Formula & System & Method & Remark & Result \\
\hline
initially unpassivated, dimerized diamond (100) in the symmetric (2×1) structure, after adsorbing 2.0 chlorine atoms per nm² & surface area of 1.01 nm² per cell & r2SCAN+rVV10 & r2SCAN+rVV10's magnetism here may be an artefact & mean net atomic charge (Bader) of added Cl with 1 C neighbors -0.22 e; mean Cl-C bond length for added Cl bonded to 1 C 1.767 Å \\
initially clean Rh(111) after adsorption of 5.4 F atoms per nm² & surface area of 0.75 nm² per cell & r2SCAN+rVV10 & r2SCAN+rVV10's magnetism here may be an artefact & average net charge from Bader analysis per added F atom in the fcc hollow position, coordinated by 3 Rh -0.62 e; mean fluorine–rhodium bond length for added fluorine bound to 3 rhodium atoms in a face-centered cubic hollow site 2.217 Å \\